Computed values

gaseous MgH(NEtMe), name: (ethylmethylamido)hydridomagnesium by ωB97X-D3(BJ) → zero-point energy correction 3.130 eV
gaseous ReH2, name: rhenium dihydride by ωB97X-D3(BJ) (remark: a ground state's spin is unsure) → zero-point energy correction 0.254 eV
gaseous SiF3(StBu)⁺, doublet, cation of: (tert-butanethiolato)trifluorosilane by ωB97X-D3(BJ) → zero-point energy correction 3.641 eV
gaseous Ta(SH)5, name: pentakis(sulfanyl)tantalum by ωB97X-D3(BJ) → zero-point energy correction 1.309 eV